Computed values

| Formula | Space group | Case | Theory | Result |
|---|---|---|---|---|
| Ca4GeSi(100) surface | P2_1/m | - | r²SCAN | adsorption energy of whole NH3 in r2SCAN -0.84 eV |
| Zr2AlN | P63/mmc | - | r²SCAN | formation energy -1.20 eV/atom |
| LuGdRbCsO4 | P2/m | - | r2SCAN+rVV10 | bulk modulus 91 GPa |
| HgAu7TcSb7F48 | P1 | - | HSE | computed band gap 2.21 eV |
| Zr3ScN4 | Pm-3m | face: (3 1 1) | r²SCAN | mean surface energy of the equilibrium shape 1.54 J/m²; share of the equilibrium shape on its main form of face 100 %; flatness of the equilibrium shape 1; elongation of the equilibrium shape 1; sphericity of the equilibrium shape 0.81; formation energy of a 5 nm particle -1.854 eV per atom |
| InZn2SbN4 | I-4 | - | r2SCAN+rVV10 | bulk modulus 152 GPa |
| delafossite AgAlO2 | R-3m | (01-12) surface | r²SCAN | ionization potential 5.30 eV |
| V2Tl2NaRbO7 | P3 | - | r²SCAN | magnetic moment 0.00 μB/atom |
| Mo4AgB4Sb | C2221 | - | r²SCAN | density 8.27 g/cm³; energy above competing phases 75 meV/atom; cohesive energy 5.62 eV/atom; states at Fermi level 0.37 per eV per atom |
| triclinic tungstic oxide | - | - | r²SCAN | magnetic moment 0.00 μB/atom |
| InBiTeO6 | P312 | - | G0W0 with spin-orbit coupling | computed band gap 3.30 eV |
| HgSn2Ge12As2 | P-3m1 | - | r2SCAN+rVV10 | volume 24.0 Å³/atom |
| Tl2GeO3 | Aem2 | - | r²SCAN | formation energy -1.32 eV/atom |
| ZnV2O6 | Cmce | - | r²SCAN | formation energy -2.33 eV/atom |
| Dy3CdO2B2H8Br3F2 | P3 | - | r2SCAN+rVV10 | holes' least distance to the next band, among the states near their edge 0.00 eV; hole mass in the lightest direction 1.25 mₑ; distance from the holes' edge to the other spin's 0.00 eV; holes' distance to the next band at their edge 0.00 eV |
| BeLu2O4 | Pnma | - | r²SCAN | computed band gap 4.37 eV |